DFT-r2SCAN run on La₄Ag₃Au (Pmm2) finished: mean Bader atomic volume of lanthanum = 25.8 Å³, mean Bader atomic volume of silver = 30.6 Å³, mean Bader atomic volume of gold = 32.8 Å³
DFT-r2SCAN run on Li4RhPdTl2 (P-4m2) finished: mean Bader atomic volume of lithium = 3.7 Å³, mean Bader atomic volume of rhodium = 27.9 Å³, mean Bader atomic volume of palladium = 28.0 Å³, mean Bader atomic volume of thallium = 29.7 Å³
DFT-r2SCAN run on CaY₆S₈ (Fm3̄m) finished: mean Bader atomic volume of calcium = 12.3 Å³, mean Bader atomic volume of yttrium = 15.1 Å³, mean Bader atomic volume of sulfur = 29.2 Å³
DFT-r2SCAN run on Fe3Ni2Pt4 (C2/m) finished: mean Bader atomic volume of iron = 10.0 Å³, mean Bader atomic volume of nickel = 10.7 Å³, mean Bader atomic volume of platinum = 17.3 Å³
DFT-r2SCAN run on AgCuSbS₄ (Imma) finished: mean Bader atomic volume of silver = 21.0 Å³, mean Bader atomic volume of copper = 11.8 Å³, mean Bader atomic volume of antimony = 15.8 Å³, mean Bader atomic volume of sulfur = 24.1 Å³
DFT-r2SCAN run on Nb₄NiC₂ (Cmcm) finished: mean Bader atomic volume of niobium = 13.5 Å³, mean Bader atomic volume of nickel = 16.9 Å³, mean Bader atomic volume of carbon = 11.6 Å³
DFT-r2SCAN run on NiAsP (P213) finished: mean Bader atomic volume of nickel = 11.0 Å³, mean Bader atomic volume of arsenic = 16.8 Å³, mean Bader atomic volume of phosphorus = 16.0 Å³
r2SCAN+rVV10 run on NaBa₃SbS₆ (R3̄c) finished: mean Bader atomic volume of sodium = 9.6 Å³, mean Bader atomic volume of barium = 26.5 Å³, mean Bader atomic volume of antimony = 14.7 Å³, mean Bader atomic volume of sulfur = 31.6 Å³
DFT-r2SCAN run on LiHfNiGa (F-43m) finished: mean Bader atomic volume of lithium = 3.0 Å³, mean Bader atomic volume of hafnium = 15.2 Å³, mean Bader atomic volume of nickel = 18.0 Å³, mean Bader atomic volume of gallium = 18.8 Å³
r2SCAN+U run on Zn₃Ni₄Sb₂O₁₂ (C2/c) finished: mean Bader atomic volume of zinc = 11.0 Å³, mean Bader atomic volume of nickel = 8.8 Å³, mean Bader atomic volume of antimony = 8.9 Å³, mean Bader atomic volume of oxygen = 12.2 Å³
DFT-r2SCAN run on CrRh₃ (P6₃/mmc) finished: mean Bader atomic volume of chromium = 9.5 Å³, mean Bader atomic volume of rhodium = 14.8 Å³
DFT-r2SCAN run on CsCl-type CeHg (Pm3̄m) finished: mean Bader atomic volume of cerium = 24.2 Å³, mean Bader atomic volume of mercury = 33.0 Å³
r2SCAN+rVV10 run on C6H20BGaO (P-1) finished: mean Bader atomic volume of gallium = 12.2 Å³, mean Bader atomic volume of hydrogen = 7.6 Å³, mean Bader atomic volume of boron = 3.7 Å³, mean Bader atomic volume of carbon = 10.4 Å³, mean Bader atomic volume of oxygen = 11.6 Å³
DFT-r2SCAN run on SrCa₂LaPt (P4/mmm) finished: mean Bader atomic volume of strontium = 37.9 Å³, mean Bader atomic volume of calcium = 20.8 Å³, mean Bader atomic volume of lanthanum = 52.7 Å³, mean Bader atomic volume of platinum = 59.4 Å³
r2SCAN+rVV10 run on C₄H₆AgN₃O₃S (P1̄) finished: mean Bader atomic volume of silver = 21.3 Å³, mean Bader atomic volume of carbon = 8.9 Å³, mean Bader atomic volume of oxygen = 14.6 Å³, mean Bader atomic volume of nitrogen = 9.8 Å³, mean Bader atomic volume of hydrogen = 5.4 Å³, mean Bader atomic volume of sulfur = 23.4 Å³
DFT-r2SCAN run on Ba₁₂MgAu₅ (Immm) finished: mean Bader atomic volume of barium = 39.9 Å³, mean Bader atomic volume of magnesium = 69.3 Å³, mean Bader atomic volume of gold = 44.6 Å³
r2SCAN+rVV10 run on aluminum iodide (P2₁/c) finished: mean Bader atomic volume of aluminum = 7.1 Å³, mean Bader atomic volume of iodine = 52.2 Å³
r2SCAN+rVV10 run on AgIn₅Te₈ (P4̄2m) finished: mean Bader atomic volume of silver = 25.3 Å³, mean Bader atomic volume of indium = 24.7 Å³, mean Bader atomic volume of tellurium = 42.5 Å³
DFT-r2SCAN run on Y₂Ni₃ZnGa₄ (P4̄m2) finished: mean Bader atomic volume of yttrium = 15.5 Å³, mean Bader atomic volume of nickel = 16.6 Å³, mean Bader atomic volume of zinc = 15.8 Å³, mean Bader atomic volume of gallium = 17.0 Å³
DFT-r2SCAN run on MnCu₄Sn (F4̄3m) finished: mean Bader atomic volume of manganese = 12.5 Å³, mean Bader atomic volume of copper = 12.7 Å³, mean Bader atomic volume of tin = 19.6 Å³
DFT-r2SCAN run on CaCu₅In (R3̄m) finished: mean Bader atomic volume of calcium = 13.0 Å³, mean Bader atomic volume of copper = 14.8 Å³, mean Bader atomic volume of indium = 21.1 Å³
DFT-r2SCAN run on RbTlGeO3 (P-1) finished: mean Bader atomic volume of rubidium = 26.8 Å³, mean Bader atomic volume of thallium = 33.0 Å³, mean Bader atomic volume of germanium = 9.1 Å³, mean Bader atomic volume of oxygen = 18.0 Å³
DFT-r2SCAN run on CoPt (P4/nmm) finished: mean Bader atomic volume of cobalt = 10.3 Å³, mean Bader atomic volume of platinum = 16.1 Å³
DFT-r2SCAN run on Sc₂Rh₂O₇ (Fd3̄m) finished: mean Bader atomic volume of scandium = 8.6 Å³, mean Bader atomic volume of rhodium = 10.9 Å³, mean Bader atomic volume of oxygen = 11.2 Å³